DFT results

Formula, Case, Theory, Remark, Initial-state O 1s binding energy relative to the average for oxygen in the defect-free film [eV], "O 1s binding energy shift in the initial-state approximation, relative to the same atom without the defect [eV]"
amorphous InGaZnO4, "O atom (neighbours Zn at 1.95 Å (which has 4 O), In at 2.07 Å (5 O), In at 2.12 Å (6 O); 2.51 Å from the defect) at interstitial H (charge -1; as H on metal; nearest metals Zn at 1.7 Å, Zn at 1.8 Å, In at 2.2 Å, Zn at 2.5 Å and In at 3.2 Å)", r2SCAN, "not checked against measurements; a learned potential made the glass; usually not the lowest form at this charge; without the cell's charged background, about 0.2 eV higher per unit of positive charge; with the core hole its sign may differ", -0.75, -0.40
amorphous In-Ga-Zn-O (In:Ga:Zn = 3:1:2), "O atom (bonded to 3 In and 1 Ga; to 2 In and 2 Ga without the defect; 3.56 Å from the defect) at interstitial H (charge -1; as H on metal; nearest metals Zn at 1.7 Å, Zn at 1.7 Å, In at 3.0 Å, In at 3.2 Å and Ga at 3.3 Å)", r2SCAN, "not checked against measurements; a learned potential made the glass; the structure isn't a minimum in HSE06; usually not the lowest form at this charge; includes a lasting rearrangement of the glass; without the cell's charged background, about 0.2 eV higher per unit of positive charge; with the core hole its sign may differ", -0.17, -0.28